Simulation summary

With r²SCAN-L, we obtain for ordered Mg0.25Cd0.75Te in P-43m, No. 215 a V/N of 35.0 Å³ per atom.
Calculations on intermetallic SrPt2Zn3 in P6/mmm, No. 191 with DFT (PBEsol) yield a V/N of 18.0 Å³ per atom.